{"compound": "amorphous In-Ga-O with In:Ga = 1:2", "system": "O atom (bonded to 1 In and 2 Ga at 1.84 to 2.11 Å) (the lower in coupling of 2 such), melt-quench model no. 7, without defects", "method": "LAK on r²SCAN geometries", "remark": "such values missed their lab check; a learned potential made the glass", "quadrupole coupling C_Q of ¹⁷O [MHz]": 3.79}
{"compound": "a-InGaZnO (In:Ga:Zn = 2:3:1)", "system": "O atom (bonded to 1 In, 1 Ga and 1 Zn; 2.73 Å from the defect) at an O vacancy (charge +2; the missing O was bonded to 2 In and 1 Ga; nearest metals In at 1.7 Å, Ga at 2.1 Å, In at 2.5 Å, Ga at 2.8 Å and Zn at 3.0 Å)", "method": "LAK on r²SCAN geometries", "remark": "such values missed their lab check; a learned potential made the glass; includes a lasting rearrangement of the glass", "quadrupole coupling C_Q of ¹⁷O [MHz]": 5.54}
{"compound": "amorphous Ga-Zn-O with Ga:Zn = 1:1", "system": "O atom (bonded to 2 Ga and 1 Zn at 1.79 to 2.11 Å), melt-quench model no. 5, without defects", "method": "r²SCAN with semicore states", "remark": "such values missed their lab check; a learned potential made the glass", "quadrupole coupling C_Q of ¹⁷O [MHz]": 5.70}
{"compound": "amorphous In-Ga-O with In:Ga = 2:1", "system": "O atom (bonded to 4 In; 2.76 Å from the defect) at an O vacancy (charge 0; the missing O was bonded to 4 In; nearest metals In at 1.7 Å, In at 1.9 Å, In at 2.3 Å, In at 2.4 Å and Ga at 3.5 Å)", "method": "DFT-r2SCAN", "remark": "such values missed their lab check; a learned potential made the glass; it may ionize in a larger cell; the sign means little, as η is near 1", "quadrupole coupling C_Q of ¹⁷O [MHz]": -3.36, "field-gradient asymmetry η": 0.93}
{"compound": "a-InGaZnO (In:Ga:Zn = 2:1:3)", "system": "O atom (bonded to 1 In, 1 Ga and 2 Zn; 3.45 Å from the defect) at an O vacancy (charge +2; the missing O was bonded to 2 In and 1 Zn; nearest metals Zn at 2.3 Å, In at 2.3 Å, In at 2.8 Å, In at 3.1 Å and In at 3.2 Å)", "method": "HSE06 on r²SCAN geometries", "remark": "such values missed their lab check; a learned potential made the glass", "quadrupole coupling C_Q of ¹⁷O [MHz]": 2.01}
{"compound": "amorphous In-Zn-O with In:Zn = 2:1", "system": "O atom (bonded to 4 In at 2.13 to 2.29 Å), melt-quench model no. 4, without defects", "method": "r²SCAN with semicore states", "remark": "such values missed their lab check; a learned potential made the glass", "quadrupole coupling C_Q of ¹⁷O [MHz]": -1.37}
{"compound": "amorphous Ga-Zn-O with Ga:Zn = 5:1", "system": "O atom (bonded to 3 Ga; 3.58 Å from the defect) at an O vacancy holding one H (charge -1; as H on metal; the missing O was bonded to 3 Ga; nearest metals Ga at 1.6 Å, Ga at 1.7 Å, Ga at 2.2 Å, Ga at 3.2 Å and Ga at 3.3 Å)", "method": "DFT-r2SCAN", "remark": "such values missed their lab check; a learned potential made the glass; metals trap two of the electrons", "quadrupole coupling C_Q of ¹⁷O [MHz]": -4.65, "field-gradient asymmetry η": 0.62}